Computed values

HSE06 hybrid DFT gives magnesium hafnate (MgHfO3) in R3c, no. 161 a theoretical bandgap of 6.93 eV.